crystal  theory  remark  thermochemical threshold energy at 0 K [eV]
electron-induced loss of a singly charged oxygen cation from gas-phase CrOF leaving neutral CrF and 2 free electrons  B2GP-PLYP-D3(BJ)//ωB97X-D3(BJ)  not checked against measurements; spin-contaminated  18.51